Simulation summary

beta-Mg2P2O7 (space group C2/m) was studied in r2SCAN, where its B0 equals 130 GPa.
La4RuZn (space group F-43m) was studied in r2SCAN, where its B0 equals 48 GPa.
Within r2SCAN, orthorhombic ScZr3 (space group No. 44) is found to have a B0 of 84 GPa.
Within r2SCAN, tetragonal Sc2RuSn (space group No. 123) is found to have a B0 of 93 GPa.